DFT results

Task: estimate the DFT-HSE06 result for interstitial Cl (Clᵢ) in 2H-MoSe₂ (each chemical potential set to the energy per atom of the pure element) (remark: a lower state may be missing; not checked against measurements).
Answer: formation energy with Fermi level in mid gap 2.19 eV, most stable charge with Fermi level in mid gap -1 e, formation energy with Fermi level at valence band top (charge +1) 2.37 eV and formation energy with Fermi level at valence band top (charge -1) 2.90 eV

Task: estimate the DFT-HSE06 result for Er on W's site in 2H-WSe2 [P63/mmc] (with the pure elements as reservoirs) (remark: a hybrid suits this metal reservoir poorly; the guest's 4f shell is frozen; not checked against measurements).
Answer: formation energy with Fermi level in mid gap -0.33 eV, most stable charge with Fermi level in mid gap -1 e, formation energy with Fermi level at valence band top (charge 0) 0.01 eV, formation energy with Fermi level at valence band top (charge -1) 0.42 eV, formation energy with Fermi level at valence band top (charge -2) 1.26 eV and formation energy with Fermi level at valence band top (charge -3) 2.70 eV

Task: estimate the rev-vdW-DF2 with HSE06 band edges result for a substitutional Zr impurity at the Ge site (ZrGe) in cristobalite-like GeSe₂ [No. 122] (each chemical potential set to the energy per atom of the pure element) (remark: not checked against measurements).
Answer: formation energy with Fermi level in mid gap -1.99 eV and most stable charge with Fermi level in mid gap 0.00 e

Q: What does r2SCAN with HSE06 band edges give for a substitutional Ti impurity at the Ga site (TiGa) in GaInZnO₄ [No. 160] (each chemical potential set to the energy per atom of the pure element) (remark: not checked against measurements)?
A: The formation energy with Fermi level in mid gap is -4.28 eV and the most stable charge with Fermi level in mid gap is 1 e.

Task: estimate the DFT-HSE06 result for Sn on Si's site in GeSi3 [P-4m2] (an ordered alloy, on the 2g site with 2 Si + 2 Ge neighbours at a mean 2.38 Å, with the pure elements as reservoirs) (remark: not checked against measurements).
Answer: formation energy with Fermi level in mid gap 0.49 eV, most stable charge with Fermi level in mid gap 0.00 e and formation energy with Fermi level at valence band top (charge 0) 0.49 eV

Q: What does rev-vdW-DF2 with HSE06 band edges give for Mn on Zr's site in monoclinic ZrO2 [P21/c] (with the pure elements as reservoirs) (remark: not checked against measurements)?
A: The formation energy with Fermi level in mid gap is 6.40 eV and the most stable charge with Fermi level in mid gap is 0.00 e.

Q: What does rev-vdW-DF2 with HSE06 band edges give for a substitutional Gd impurity at the Al site (GdAl) in corundum (Al₂O₃) (each chemical potential set to the energy per atom of the pure element) (remark: the guest's 4f shell is frozen; not checked against measurements)?
A: The formation energy with Fermi level in mid gap is 2.06 eV and the most stable charge with Fermi level in mid gap is 0.00 e.

Q: What does DFT-HSE06 give for interstitial vanadium in diamond cubic Si [No. 227] (each chemical potential set to the energy per atom of the pure element) (remark: a lower state may be missing; a hybrid suits this metal reservoir poorly; not checked against measurements)?
A: The formation energy with Fermi level in mid gap is 1.10 eV, the most stable charge with Fermi level in mid gap is 1 e, the formation energy with Fermi level at valence band top (charge +2) is 0.11 eV, the formation energy with Fermi level at valence band top (charge +1) is 0.53 eV and the formation energy with Fermi level at valence band top (charge 0) is 1.58 eV.

Q: What does DFT-HSE06 give for a substitutional S impurity at the F site (SF) in CaF₂ [No. 225] (each chemical potential set to the energy per atom of the pure element) (remark: not checked against measurements)?
A: The formation energy with Fermi level in mid gap is 7.50 eV, the most stable charge with Fermi level in mid gap is 0.00 e, the formation energy with Fermi level at valence band top (charge +3) is -1.77 eV, the formation energy with Fermi level at valence band top (charge +1) is 3.54 eV, the formation energy with Fermi level at valence band top (charge 0) is 7.50 eV and the formation energy with Fermi level at valence band top (charge -1) is 12.28 eV.

Task: estimate the rev-vdW-DF2 with HSE06 band edges result for As on C's site in C [Fd-3m] (with the pure elements as reservoirs) (remark: not converged with the cell's size; not checked against measurements).
Answer: formation energy with Fermi level in mid gap 8.71 eV and most stable charge with Fermi level in mid gap 1 e

Q: What does r2SCAN with HSE06 band edges give for interstitial B in tetragonal BaTiO3 [P4mm] (with the pure elements as reservoirs) (remark: the perfect host is probably unstable at 0 K; a lower state may be missing; not checked against measurements)?
A: The formation energy with Fermi level in mid gap is -2.31 eV and the most stable charge with Fermi level in mid gap is 3 e.

Q: What does r2SCAN with HSE06 band edges give for interstitial Fe (Feᵢ) in baddeleyite-type HfO₂ (optimal growth conditions for doping, Fe at 0 eV on a chemical-potential scale where the pure element is 0) (remark: a lower state may be missing; not checked against measurements)?
A: The formation energy with Fermi level in mid gap is 2.30 eV.

Task: estimate the r2SCAN with HSE06 band edges result for interstitial Pd (Pdᵢ) in beta-Si₃N₄ (each chemical potential set to the energy per atom of the pure element) (remark: a lower state may be missing; not checked against measurements).
Answer: formation energy with Fermi level in mid gap 2.85 eV and most stable charge with Fermi level in mid gap 0.00 e

Q: What does DFT-HSE06 give for a substitutional Nb impurity at the Ge site (NbGe) in zinc-blende Ge₀.₅Si₀.₅ (each chemical potential set to the energy per atom of the pure element) (remark: a hybrid suits this metal reservoir poorly; not checked against measurements)?
A: The formation energy with Fermi level in mid gap is 2.94 eV, the most stable charge with Fermi level in mid gap is -1 e, the formation energy with Fermi level at valence band top (charge +1) is 2.98 eV, the formation energy with Fermi level at valence band top (charge 0) is 3.12 eV and the formation energy with Fermi level at valence band top (charge -1) is 3.49 eV.

Task: estimate the r2SCAN+rVV10 with HSE06 band edges result for interstitial F (Fᵢ) in cadmoselite (CdSe) (each chemical potential set to the energy per atom of the pure element) (remark: a lower state may be missing; not checked against measurements).
Answer: formation energy with Fermi level in mid gap -2.21 eV and most stable charge with Fermi level in mid gap -1 e

Q: What does DFT-HSE06 give for a substitutional Ta impurity at the Al site (TaAl) in Al₇BN₈ [No. 8] (ordered alloy, Wyckoff position 4b coordinated by 4 N atoms at 1.90 Å on average, using elemental reservoirs) (remark: a hybrid suits this metal reservoir poorly; not checked against measurements)?
A: The formation energy with Fermi level in mid gap is 1.90 eV, the most stable charge with Fermi level in mid gap is 2 e, the formation energy with Fermi level at valence band top (charge +2) is -3.16 eV, the formation energy with Fermi level at valence band top (charge +1) is 0.04 eV, the formation energy with Fermi level at valence band top (charge 0) is 3.52 eV and the formation energy with Fermi level at valence band top (charge -1) is 7.68 eV.

Task: estimate the r2SCAN with HSE06 band edges result for a substitutional Sb impurity at the Si site (SbSi) in beta-MoSi₂ [No. 180] (each chemical potential set to the energy per atom of the pure element) (remark: an unsure finite-size correction; not checked against measurements).
Answer: formation energy with Fermi level in mid gap 2.97 eV and most stable charge with Fermi level in mid gap 1 e

Q: What does r2SCAN with HSE06 band edges give for Cu on Mg's site in MgAl2O4 spinel [Fd-3m] (with the pure elements as reservoirs) (remark: not checked against measurements)?
A: The formation energy with Fermi level in mid gap is 5.17 eV and the most stable charge with Fermi level in mid gap is 0.00 e.

Task: estimate the rev-vdW-DF2 with HSE06 band edges result for a substitutional Zr impurity at the Sn site (ZrSn) in tetragonal SnO (each chemical potential set to the energy per atom of the pure element) (remark: an unsure finite-size correction; not checked against measurements).
Answer: formation energy with Fermi level in mid gap -2.10 eV and most stable charge with Fermi level in mid gap 1 e

Q: What does DFT-HSE06 give for a substitutional W impurity at the C site (WC) in 4H-SiC (Wyckoff site 2b, CN = 4 (Si), d_avg = 1.88 Å, elemental reservoirs) (remark: a hybrid suits this metal reservoir poorly; not checked against measurements)?
A: The formation energy with Fermi level in mid gap is 9.02 eV, the most stable charge with Fermi level in mid gap is 1 e, the formation energy with Fermi level at valence band top (charge +3) is 5.58 eV, the formation energy with Fermi level at valence band top (charge +2) is 6.20 eV, the formation energy with Fermi level at valence band top (charge +1) is 7.45 eV and the formation energy with Fermi level at valence band top (charge 0) is 9.20 eV.

Q: What does r2SCAN+rVV10 with HSE06 band edges give for interstitial Cl in GeAsSe [Pnna] (with the pure elements as reservoirs) (remark: a lower state may be missing; not converged with the cell's size; not checked against measurements)?
A: The formation energy with Fermi level in mid gap is 0.31 eV and the most stable charge with Fermi level in mid gap is 1 e.

Q: What does rev-vdW-DF2 with HSE06 band edges give for a substitutional Zr impurity at the Ti site (ZrTi) in tetragonal TiPbO₃ [No. 99] (each chemical potential set to the energy per atom of the pure element) (remark: not checked against measurements)?
A: The formation energy with Fermi level in mid gap is -0.52 eV and the most stable charge with Fermi level in mid gap is 0.00 e.

Q: What does r2SCAN with HSE06 band edges give for a substitutional Al impurity at the Ga site (AlGa) in zinc-blende GaP (each chemical potential set to the energy per atom of the pure element) (remark: not checked against measurements)?
A: The formation energy with Fermi level in mid gap is -0.42 eV and the most stable charge with Fermi level in mid gap is 0.00 e.

Task: estimate the rev-vdW-DF2 with HSE06 band edges result for a substitutional Ti impurity at the Hf site (TiHf) in ordered Hf₀.₅Zr₀.₅O₂ [No. 65] (each chemical potential set to the energy per atom of the pure element) (remark: not checked against measurements).
Answer: formation energy with Fermi level in mid gap 1.47 eV and most stable charge with Fermi level in mid gap 0.00 e

Q: What does rev-vdW-DF2 with HSE06 band edges give for Ni on Ga's site in α-Ga2O3 [R-3c] (with the pure elements as reservoirs) (remark: not checked against measurements)?
A: The formation energy with Fermi level in mid gap is 3.16 eV and the most stable charge with Fermi level in mid gap is 1 e.

Q: What does DFT-HSE06 give for interstitial F in zinc-blende GaSb [F-43m] (with the pure elements as reservoirs) (remark: an unsure finite-size correction; a lower state may be missing; not checked against measurements)?
A: The formation energy with Fermi level in mid gap is -2.19 eV, the most stable charge with Fermi level in mid gap is -1 e, the formation energy with Fermi level at valence band top (charge +1) is -2.05 eV and the formation energy with Fermi level at valence band top (charge -1) is -1.75 eV.

Task: estimate the r2SCAN with HSE06 band edges result for a substitutional Ge impurity at the Si site (GeSi) in sinoite (Si₂ON₂) (each chemical potential set to the energy per atom of the pure element) (remark: not checked against measurements).
Answer: formation energy with Fermi level in mid gap 3.04 eV and most stable charge with Fermi level in mid gap 0.00 e

Q: What does DFT-HSE06 give for a substitutional Mo impurity at the Al site (MoAl) in ordered Ga₀.₂₅Al₀.₇₅P [No. 215] (ordered alloy, chemical potentials referenced to the elemental phases) (remark: a hybrid suits this metal reservoir poorly; not checked against measurements)?
A: The formation energy with Fermi level in mid gap is 2.92 eV, the most stable charge with Fermi level in mid gap is 1 e, the formation energy with Fermi level at valence band top (charge +1) is 1.77 eV, the formation energy with Fermi level at valence band top (charge 0) is 3.04 eV and the formation energy with Fermi level at valence band top (charge -1) is 5.06 eV.

Task: estimate the r2SCAN with HSE06 band edges result for a substitutional Mn impurity at the Ga site (MnGa) in hexagonal GaN (each chemical potential set to the energy per atom of the pure element) (remark: not checked against measurements).
Answer: formation energy with Fermi level in mid gap 1.32 eV and most stable charge with Fermi level in mid gap 0.00 e

Task: estimate the rev-vdW-DF2 with HSE06 band edges result for a substitutional Ru impurity at the Y site (RuY) in YAG (Al₅Y₃O₁₂) [No. 230] (each chemical potential set to the energy per atom of the pure element) (remark: not checked against measurements).
Answer: formation energy with Fermi level in mid gap 9.66 eV and most stable charge with Fermi level in mid gap 0.00 e

Q: What does rev-vdW-DF2 with HSE06 band edges give for interstitial H (Hᵢ) in alpha-As₂Te₃ (each chemical potential set to the energy per atom of the pure element) (remark: a lower state may be missing; not checked against measurements)?
A: The formation energy with Fermi level in mid gap is 0.79 eV and the most stable charge with Fermi level in mid gap is 1 e.

Task: estimate the r2SCAN+rVV10 with HSE06 band edges result for a substitutional Na impurity at the Zn site (NaZn) in ZnTe [No. 216] (each chemical potential set to the energy per atom of the pure element) (remark: not checked against measurements).
Answer: formation energy with Fermi level in mid gap -0.13 eV and most stable charge with Fermi level in mid gap -1 e